Simulation summary

We ran r²SCAN+rVV10 on the reaction O-H* + Ru(EtCp)2 → O-Ru(EtCp)* + EtCpH (Ru(EtCp)2 = bis(ethylcyclopentadienyl)ruthenium) at a full inhibitor layer of (dimethylamino)trimethylsilane (bound by SiMe3(NMe2) + H* → SiC3H9* + C2H7N; 3.1 per nm²), less one molecule per cell, on hydroxylated monoclinic HfO$_{2}$(-111) surface with 2.3 terminal and 2.3 bridging OH groups per nm² (lateral cell area: 1.31 nm²) (remark: the reference layer relaxed to a lower form) and found that its Bader charge on the reacting O atom in the transition state is -1.27 e, its Bader charge on the reacting H atom in the transition state is 0.08 e, its Bader charge on the reacting Ru atom in the transition state is 0.79 e and its Bader charge on the reacting C atom in the transition state is 0.00 e.
We ran r²SCAN+rVV10 on the reaction O-H* + RuCp2 → O-Ru(C5H5)* + CpH (RuCp2 = bis(cyclopentadienyl)ruthenium) on dried amorphous SiO$_{2}$ surface exposing strained Si sites (free OH density 1.4 nm⁻²) (lateral cell area: 1.45 nm²) (remark: one patch of a glass that a learned potential made; the slab has a lower form) and found that its Bader charge on the reacting O atom in the transition state is -1.56 e, its Bader charge on the reacting H atom in the transition state is 0.24 e and its Bader charge on the reacting Ru atom in the transition state is 0.80 e.